compound; symmetry; case; method; result
orthorhombic Al3Ga2P3Sb2; No. 44; (100) slab, 8.1 Å slab; GGA-PBEsol; EA 4.27 eV
hexagonal Pd3Ca2Sb; No. 194; Sn_Sb, sublattice concentration 1/6; r2SCAN+SOC; DOS near E_F (about ±0.4 eV) 0.469 states/eV per atom